CsMgTiBr6 (C2) / r2SCAN+U+rVV10 / CBM effective mass 12.00 m_e
C3H5N5O3Zn (Cc) / r2SCAN+rVV10 / CBM effective mass 2.60 m_e
Ra4CaU3O12 (C2/m) / r2SCAN+U / CBM effective mass 7.10 m_e
Li2SrNpBr8 (P-1) / r2SCAN+rVV10 / CBM effective mass 16.00 m_e
lithium tantalate (LiTaO3) (Pnma) / r2SCAN / CBM effective mass 0.71 m_e
K2Mg(CO3)2·4H2O (P2_1/c) / r2SCAN+rVV10 / CBM effective mass 0.59 m_e
BaPt2P3 (P2_1/c) / r2SCAN / CBM effective mass 0.69 m_e
C5H7N3OS (P-1) / r2SCAN+rVV10 / CBM effective mass 6.90 m_e
PbAl4O7 (Pmn21) / r2SCAN / CBM effective mass 0.66 m_e
K2MgS2 (Ibam) / r2SCAN+rVV10 / CBM effective mass 0.34 m_e
RbZnCrCl6 (P312) / r2SCAN+U+rVV10 / CBM effective mass 14.00 m_e
Ti2VO4 (Fdd2) / r2SCAN+U / CBM effective mass 2.10 m_e